{"formula": "rhombohedral Al4Ir2RuLa", "sg": "No. 166", "xc": "DFT (r2SCAN)", "Ir 5d electron count per atom (filled states)": 8.2, "barycentre of the filled part of the Ir 5d band referenced to the Fermi energy [eV]": -2.83, "Al 3p electron count per atom (filled states)": 2.1, "barycentre of the filled part of the Al 3p band referenced to the Fermi energy [eV]": -3.60}
{"formula": "Sc6As2TeS3", "sg": "C2/m", "xc": "DFT (r2SCAN)", "remark": "metallic, and in good metals electrons carry most of the heat", "B/G": 1.54, "longitudinal acoustic velocity [km s⁻¹]": 6.13, "transverse sound velocity [km s⁻¹]": 3.62, "average sound speed v_avg [km s⁻¹]": 4.01, "Debye temperature [K]": 441, "minimum lattice contribution to the thermal conductivity [W/(m·K)]": 1.0}